Computed values

Formula & Space group & Case & Theory & Minimum F-Ta distance [Å] & Minimum F-N distance [Å] & F offset from the closest perfect-lattice Ta position (a vacancy) [Å] \\
\hline
Ta4N5 & I4/m, No. 87 & F bound to the Ta vacancy, F adjacent to 2 Ta and 3 N & r2SCAN & 2.09 & 2.17 & 0.77 \\